HSE06-D3(BJ)//r²SCAN+rVV10 gives the etch step (*Si)3Si• + FNO(g) → (*Si)3SiF + NO(g) (the dangling bond taking F from FNO) on Si(111), with one F on each top Si atom (1.15 nm² cell) (remark: not checked against measurements) a reaction energy (from the separated reactants to the separated products) of -2.89 eV, a reaction energy (from the separated reactants to the adsorbed products, before desorption) of -2.98 eV and a desorption energy of the gaseous product of 0.10 eV.